gaseous Ge(OMe)4 (name: tetramethoxygermane) was studied in ωB97X-D3(BJ), where its vibrational zero-point energy equals 4.623 eV. Within rev-vdW-DF2, RhCl(CO)2* → Rh(CO)2* + Cl* on Rh(111) precovered with 6.0 NH/nm² (in-plane cell area 1.01 nm²) (remark: the barrier may be too high, as the path starts above the reactants' lowest state; the saddle has no imaginary mode on a rigid slab) is found to have a transition-state Rh–Cl bond length for the bond being broken of 4.13 Å, a net Bader charge on the adsorbate in the activated complex of -0.55 e and a ΔE_ZPE‡ for the forward reaction of -0.01 eV. the gas-phase dissociation Mo(NtBu)2Br2 → Mo(NtBu)Br2 + NtBu was studied in PBE0-D3(BJ)//ωB97X-D3(BJ) (remark: not checked against measurements; the double hybrid and the other functionals disagree), where its bond dissociation energy at 0 K equals 4.30 eV. Within HSE06//r2SCAN+rVV10, the removal of one surface atom as H2O(g) on initially clean MgO(100) with 2.8 adsorbed HBr molecules per nm² (surface area of 1.41 nm² per cell) (remark: not checked against measurements; a rebuilt layer, which a real surface needn't reach; an upper bound) is found to have an energy of removal at the most favourable site found, using surface ligands where any are needed of 1.68 eV.